formula & system & functional & result \\
\hline
aqueous [SbF(OH)2(H2O)] & seesaw, singlet & B3LYP-D4/C-PCM with 12 explicit outer waters & average first-shell Sb–F distance 2.081 angstrom; average Sb–O(hydroxide) bond length 2.011 angstrom; average Sb–O$_w$ bond distance 2.451 angstrom; H-bond count with outer waters (solute as donor) 4; number of hydrogen bonds accepted from outer-sphere water molecules 4 \\
aqueous [SbF4(OH)2]⁻ & octahedral, singlet & B3LYP-D4/C-PCM with 12 explicit outer waters & average first-shell Sb–F distance 1.970 angstrom; average Sb–O(hydroxide) bond length 1.953 angstrom; H-bond count with outer waters (solute as donor) 2; number of hydrogen bonds accepted from outer-sphere water molecules 6 \\